compound, functional, TS Ti···N distance (bond cleavage) [Å], "ν‡ (magnitude of the imaginary frequency, fixed slab) [cm⁻¹]", "Q_ads^TS (Bader, net) [e]", ZPE correction to the forward barrier [eV]
the reaction Ti(CH3NCH2)* → Ti* + CH3NCH2* on N/Ti-terminated TiN(100), rev-vdW-DF2, 3.15, 99, -0.24, -0.08
reaction Ti(N(CH3)2)4* → Ti(N(CH3)2)3* + N(CH3)2* on Si-terminated C49-TiSi2(021) (axes a < c < b), rev-vdW-DF2, 3.26, 104, -0.61, -0.01